Within r2SCAN, Rh on Al's site in luzonite Ga3AlAs4 [P-43m] (an ordered alloy) (remark: this charge state isn't settled) is found to have a nearest-neighbor Rh-As distance (charge state 0) of 2.38 angstrom, a displacement of Rh from the lattice site in charge state 0 of 0.25 angstrom, a nearest-neighbor Rh-As distance (charge state -1) of 2.42 angstrom and a displacement of Rh from the lattice site in charge state -1 of 0.01 angstrom.